We ran HSE06 (partly with r²SCAN force constants) + T-matrix and Boltzmann transport on a B_{Sb} center in cubic AlSb (-2 charge state, 1 × 10²⁰ defects per cm³, excluding phonon scattering by free carriers) (remark: the same calculation in r2SCAN missed its lab check on dopants that give free carriers) and found that its κ_lat at 300 K with the defects modeled as pure mass disorder is 33.8 W/(m·K). We ran HSE06 (partly with r²SCAN force constants) + T-matrix and Boltzmann transport on a La_{Si} center in 3C-SiC (-1 charge state, 1 × 10²⁰ defects per cm³, excluding phonon scattering by free carriers) (remark: the same calculation in r2SCAN missed its lab check on dopants that give free carriers; the defect's scattering is probably a little low; may not be converged in the phonon mesh; from a small supercell, whose images affect the defect strongly) and found that its phonon thermal conductivity at 300 K with defect-induced force-constant changes but no mass difference is 224 W/(m·K). We ran r²SCAN + T-matrix and Boltzmann transport on a Ca_{Ga} center in β-Ga2O3 [No. 12] (octahedral Ga site, -1 charge state, free-carrier scattering neglected, defect concentration 1×10²⁰ cm⁻³, directionally averaged) (remark: this method missed its lab check on dopants that give free carriers; the defect's scattering is probably a little low) and found that its κ_L (300 K, boundary MFP 20 nm) is 5.63 W/(m·K), its κ_L (300 K, boundary MFP 100 nm) is 9.02 W/(m·K) and its κ_L (300 K, boundary MFP 1000 nm) is 13.6 W/(m·K). When a C_{B} center in c-BN (charge state -1, off-center C, free-carrier scattering neglected, defect concentration 1×10²⁰ cm⁻³) is calculated with r²SCAN + T-matrix and Boltzmann transport (remark: this method missed its lab check on dopants that give free carriers), the κ_lat at 300 K with the defects modeled as pure mass disorder is 811 W/(m·K). When an Au_{Ga} center in rhombohedral ZnInGaO4 [No. 160] (direction-averaged, ordered cell, neutral charge state, n_def = 1×10^20 cm^-3) is calculated with PBEsol (partly with r²SCAN force constants) + T-matrix and Boltzmann transport (remark: the same calculation in r2SCAN missed its lab check; the real, disordered material conducts heat much less well), the κ_L (300 K, boundary MFP 20 nm) is 4.49 W/(m·K), the κ_L (300 K, boundary MFP 100 nm) is 7.04 W/(m·K) and the κ_L (300 K, boundary MFP 1000 nm) is 10.9 W/(m·K). When an As_{P} center in zinc-blende InP (charge-neutral) is calculated with PBEsol (partly with r²SCAN force constants) + T-matrix and Boltzmann transport (remark: the same calculation in r2SCAN missed its lab check), the κ_L at 300 K with 1 × 10¹⁷ defects/cm³ is 51.1 W/(m·K), the κ_ph (T = 300 K, n_def = 1 × 10¹⁸ cm⁻³) is 50.7 W/(m·K), the phonon contribution to the thermal conductivity at 300 K with 1 × 10¹⁹ defects per cm³ is 47.3 W/(m·K), the lattice thermal conductivity at 300 K for a defect concentration of 1 × 10²⁰ cm⁻³ is 34.4 W/(m·K) and the 300 K lattice thermal conductivity at a defect density of 1E21 cm-3 is 18.6 W/(m·K). When Sn on P's site in zinc-blende GaP [F-43m] (charge -1, no free-carrier scattering, 1e20 defects/cm³) is calculated with HSE06 (partly with r²SCAN force constants) + T-matrix and Boltzmann transport (remark: the same calculation in r2SCAN missed its lab check on dopants that give free carriers; the defect's scattering is probably a little low), the phonon thermal conductivity at 300 K with defect-induced force-constant changes but no mass difference is 74.7 W/(m·K). When a Zn_{Ga} center in wurtzite GaN [No. 186] (charge state -1, free-carrier scattering neglected, directionally averaged) is calculated with PBEsol (partly with r²SCAN force constants) + T-matrix and Boltzmann transport (remark: the same calculation in r2SCAN missed its lab check on dopants that give free carriers; the defect's scattering is probably a little low), the κ_L at 300 K with 1 × 10¹⁷ defects/cm³ is 224 W/(m·K), the κ_ph (T = 300 K, n_def = 1 × 10¹⁸ cm⁻³) is 224 W/(m·K), the phonon contribution to the thermal conductivity at 300 K with 1 × 10¹⁹ defects per cm³ is 217 W/(m·K), the lattice thermal conductivity at 300 K for a defect concentration of 1 × 10²⁰ cm⁻³ is 178 W/(m·K) and the 300 K lattice thermal conductivity at a defect density of 1E21 cm-3 is 101 W/(m·K).